Calculated properties

Formula, Case, Method, Remark, "Change in transition-state energy from the clean surface, with both energies relative to the gas [eV]"
elementary step AlH₃(N(CH₃)₃)(ads) → AlH₃(ads) + N(CH₃)₃(ads) on Rh(111) bearing a F precoverage of 9.9 nm⁻², 1.01 nm² cell, RPBE//rev-vdW-DF2, the clean surface was searched harder than the layer, 1.53
(CH₃)₃CNH₂* → CH₃C(CH₂)(CH₃)NH₂* + H* on Ru(0001) already carrying 7.9 × 10¹⁴ NH/cm², 1.02 nm² cell, RPBE//rev-vdW-DF2, -, 1.39